HSE06+D3 predicts that Al2SeSCl2 (P-1) has an atomic volume of 27 Å^3/atom.